Calculated properties

According to HSE06, with the vacuum from r2SCAN+rVV10, the (0001) face of Te<sub>5</sub>O<sub>12</sub>F<sub>6</sub> [P-3, trigonal] has an ionisation energy by HSE06 of 10.89 eV and an electron affinity by HSE06 at the most stable face of 7.25 eV.
At the HSE06, with the vacuum from r2SCAN+rVV10 level, the (101) face of PbF<sub>4</sub> [I4<sub>1</sub>/amd, tetragonal] shows an ionisation energy by HSE06 of 11.89 eV and an electron affinity by HSE06 of 8.66 eV.
At the HSE06, with the vacuum from r2SCAN+rVV10 level, the (001) face of SrPb<sub>2</sub>O<sub>2</sub>Cl<sub>2</sub> [C2/m, monoclinic] shows an ionisation energy by HSE06 of 6.40 eV and an electron affinity by HSE06 at the most stable face of 3.08 eV.
According to HSE06, with the vacuum from r2SCAN+rVV10, the (0001) face of NaGe<sub>2</sub>AsCl<sub>14</sub> [P-31c, trigonal] has an ionisation energy by HSE06 of 8.61 eV and an electron affinity by HSE06 at the most stable face of 5.72 eV.
According to HSE06, with the vacuum from r2SCAN+rVV10, the (110) face of CrUO<sub>5</sub>(SeO<sub>4</sub>) [P-1, triclinic] has an ionisation energy by HSE06 of 9.60 eV and an electron affinity by HSE06 at the most stable face of 6.02 eV.
According to HSE06, with the vacuum from r2SCAN+rVV10, the (10-10) face of NaBaBi [P-62m, hexagonal] has an ionisation energy by HSE06 of 2.82 eV and an electron affinity by HSE06 of 1.92 eV.
At the HSE06, with the vacuum from r2SCAN+rVV10 level, kesterite-type Cu2ZnGeS4(100) shows an ionisation energy by HSE06 of 6.65 eV and an electron affinity by HSE06 at the most stable face of 4.48 eV.
According to HSE06, with the vacuum from r2SCAN+rVV10, the (01-12) face of UWO<sub>6</sub> [R-3, rhombohedral] has an ionisation energy by HSE06 of 9.73 eV and an electron affinity by HSE06 at the most stable face of 6.63 eV.
At the HSE06, with the vacuum from r2SCAN+rVV10 level, the (0001) surface of CsAs4O6I [P6/mmm] shows an ionisation energy by HSE06 of 6.62 eV and an electron affinity by HSE06 of 3.09 eV.
At the HSE06, with the vacuum from r2SCAN level, the (11-20) face of ZnGaON [P3m1, trigonal] shows an ionisation energy by HSE06 of 6.61 eV and an electron affinity by HSE06 of 3.97 eV.
According to HSE06, with the vacuum from r2SCAN+rVV10, the (100) face of lorándite TlAsS<sub>2</sub> has an ionisation energy by HSE06 of 5.17 eV and an electron affinity by HSE06 at the most stable face of 2.99 eV.
According to HSE06, with the vacuum from r2SCAN+rVV10, the (201) surface of CdCl2 [C2/m] (against: Si) has an ionisation energy by HSE06 of 9.35 eV and an electron affinity by HSE06 of 4.94 eV.